First-principles data

The (001) surface of BeTlBr3 (space group C2/m) (5.4 Å film) was studied in r²SCAN, where its specific surface energy equals 0.05 J m-2.
The (101) surface of Rh₂CoAl₃ intermetallic (space group P4/mmm) (11.1 Å film) was studied in HSE06 (remark: doubtful: it includes the strain energy of another functional's geometry), where its specific surface energy equals 2.69 J m-2.
Within MACE-MPA-0 (machine-learned potential), strontium pyrotantalate(110) surface (space group C2/m) (11.2 Å film) is found to have a specific surface energy of 0.61 J m-2.
Within vdW-DF3-opt1, the (010) surface of VCr₅ intermetallic (space group Cmmm) (12.0 Å film) (remark: doubtful: it includes the strain energy of another functional's geometry) is found to have a specific surface energy of 3.61 J m-2.
YCuSTe(010) surface (space group P2₁/c) (11.0 Å film) was studied in PBEsol, where its specific surface energy equals 0.87 J m-2.
The (010) surface of LaCrSe3 (space group Pnma) (5.9 Å film) was studied in PET-OMat-S (machine-learned potential), where its specific surface energy equals 0.72 J m-2.
BaCoTe₂O₈(100) surface (space group C2/m) (8.4 Å film) was studied in r²SCAN, where its specific surface energy equals 0.39 J m-2.
Within PET-OMat-S (machine-learned potential), the (010) surface of GeSi3C3Sn (space group Amm2) (13.8 Å film) is found to have a specific surface energy of 1.25 J m-2.
The (100) surface of W₂RuNi intermetallic (space group I4/mmm) (5.7 Å film) was studied in HSE06 (remark: doubtful: it includes the strain energy of another functional's geometry), where its specific surface energy equals 3.53 J m-2.
The (010) surface of cesium sodium vanadium oxide Cs₂NaVO₄ (space group P2₁/m) (12.3 Å film) was studied in HSE06, where its specific surface energy equals 0.28 J m-2.
Within PBEsol, the (001) surface of V₃Ru intermetallic (space group Cmcm) (10.4 Å film) is found to have a specific surface energy of 3.13 J m-2.
Within r²SCAN, the (101) surface of hafnium copper germanide HfCuGe₂ (space group P4/nmm) (6.9 Å film) is found to have a specific surface energy of 1.70 J m-2.